Simulation summary

W (space group Im-3m), in tension along [210], other stresses relaxed; RPBE (remark: the same calculation in r2SCAN missed its lab check); tensile σ_ideal (first true-stress peak) 27.9 GPa
hexagonal MoS2 (space group No. 194), 2H structure, tensile strain applied along [2-1-10], other strain components free to relax; r2SCAN+rVV10 (remark: this method missed its lab check; the structure may change to another form before the highest stress); tensile σ_ideal (first true-stress peak) 18.3 GPa; ideal strength to Young's modulus ratio 0.085
rhombohedral LiNbO3 (space group No. 161), LiNbO3-type phase, stretched in the [0001] direction under uniaxial stress conditions; r²SCAN (remark: this method missed its lab check; in r2SCAN an instability sets in before the peak); tensile σ_ideal (first true-stress peak) 26.0 GPa; ideal strength to Young's modulus ratio 0.127
rhombohedral Al2O3 (space group No. 167), corundum structure, uniaxial tension along [0001], all other stress components relaxed; GGA-PBEsol (remark: the same calculation in r2SCAN missed its lab check; in r2SCAN an instability sets in before the peak); tensile σ_ideal (first true-stress peak) 63.6 GPa
Al (space group Fm-3m), in tension along [100], other stresses relaxed; RPBE (remark: the same calculation in r2SCAN missed its lab check; in r2SCAN an instability sets in before the peak); tensile σ_ideal (first true-stress peak) 11.9 GPa
trigonal Pd2Al3 (space group No. 164), D513 structure, in tension along [0001], other stresses relaxed; GGA-PBEsol (remark: the same calculation in r2SCAN missed its lab check); tensile σ_ideal (first true-stress peak) 16.0 GPa
hexagonal Ru (space group No. 194), [10-11] tensile deformation with full transverse and shear relaxation; r²SCAN (remark: this method missed its lab check); tensile σ_ideal (first true-stress peak) 29.4 GPa; ideal strength to Young's modulus ratio 0.058
cubic Pt (space group No. 225), [110] tensile deformation with full transverse and shear relaxation; RPBE (remark: the same calculation in r2SCAN missed its lab check; sensitive to the electronic smearing); tensile σ_ideal (first true-stress peak) 1.97 GPa
GaN (space group P63mc), wurtzite structure, in tension along [10-10], other stresses relaxed; RPBE (remark: the same calculation in r2SCAN missed its lab check); tensile σ_ideal (first true-stress peak) 30.7 GPa
substitutional Th at the Σ5(210)[001] symmetric tilt grain boundary in fcc Ir, 0 K tensile test normal to the grain boundary with no lateral cell relaxation, one Th atom for every 0.17 nm² of boundary, 30-site bicrystal model measuring 3.9 Å in its narrowest direction with a boundary every 13 Å; RPBE (remark: not checked against measurements; usually a few % past an instability); ideal tensile strength (maximum normal stress) 21.4 GPa
Fe (space group Im-3m), in tension along [111], other stresses relaxed; RPBE (remark: the same calculation in PBEsol missed its lab check; functionals differ widely for this metal; in PBEsol an instability sets in before the peak); tensile σ_ideal (first true-stress peak) 24.6 GPa
cubic Ta (space group No. 229), [111] tensile deformation with full transverse and shear relaxation; r²SCAN (remark: this method missed its lab check; the structure may change to another form before the highest stress; in r2SCAN an instability sets in before the peak); tensile σ_ideal (first true-stress peak) 30.3 GPa; ideal strength to Young's modulus ratio 0.155
RuSi (space group Pm-3m), in tension along [110], other stresses relaxed; GGA-PBEsol (remark: the same calculation in r2SCAN missed its lab check; in r2SCAN an instability sets in before the peak); tensile σ_ideal (first true-stress peak) 34.6 GPa
rhombohedral GeTe (space group No. 160), polar rhombohedral structure, in tension along [10-10], other stresses relaxed; HSE06 on r2SCAN geometries (remark: the same calculation in r2SCAN missed its lab check; a rough estimate, from a coarse k-mesh; the functionals may not fail in the same way); estimated ideal tensile strength σ_ideal at the r2SCAN peak-stress strain 1.63 GPa
In (space group I4/mmm), body-centred tetragonal structure, in tension along [100], other stresses relaxed; r²SCAN (remark: this method missed its lab check; in r2SCAN the structure is unstable, or nearly so, even before it's strained; so low a stress is rough, and there may be a later peak; the functionals may not fail in the same way; earlier instabilities weren't tested; the crystal gives way abruptly); tensile σ_ideal (first true-stress peak) 0.30 GPa
GaAs (space group No. 216), ordered alloy with P substituting for 1 of 4 As atoms, cell formula Ga4As3P, SG P-43m, charge 0, tensile axis [111], other σ_ij = 0; GGA-PBEsol (remark: not checked against measurements; earlier instabilities weren't tested); tensile σ_ideal (first true-stress peak) 13.5 GPa; engineering tensile strain at peak stress 16 %; change in ideal tensile strength relative to the pure host 5.1 %